compound, space group, case, experiment, functional, remark, result
ordered AlP0.5Sb0.5, #115, at p = 2 GPa, -, DFT (PBEsol), -, atomic volume 23.9 Å³/atom
InGa2AlP4, P-4m2, -, -, GW (G0W0 from PBE), -, calculated direct band gap 2.038 eV
YP (yttrium monophosphide), #225, fixed LaP cell, unstrained YP (Fm-3m): band gap 1.0 eV, DFT (PBE), -, calculated bandgap 0.00 eV
AlB2-type zirconium diboride, #191, -, formation enthalpy -322.59 kJ/mol (298 K), SCAN, doubtful: it includes the strain energy of another functional's geometry, E_form -1.05 eV atom⁻¹
ordered MgTe0.25Se0.75, #8, -, -, DFT (LDA), doubtful, hole conductivity effective mass (directional harmonic mean) 0.542 m₀
WAlCN, #156, -, -, DFT (PBEsol), -, lowest zone-center optical phonon frequency (negative if imaginary) 141.4 1/cm
SbGa3P4, #121, -, -, PET-OMat-S (machine-learned potential), doubtful: the cell is unstable against strain in DFT, C11 70.75 GPa; C12 53.52 GPa; C13 50.00 GPa; C33 81.96 GPa; C44 -33.76 GPa
TiS (titanium(II) sulfide), #187, -, -, PW91, doubtful, N(E) within ~0.2 eV of E_F 0.218 states/eV per atom